First-principles data

r²SCAN+rVV10 predicts that La6Ir2TeSe3 in C2/m has a minimum La–Ir interatomic distance of 2.82 Å, a minimum La–Se interatomic distance of 3.02 Å and a minimum La–Te interatomic distance of 3.18 Å.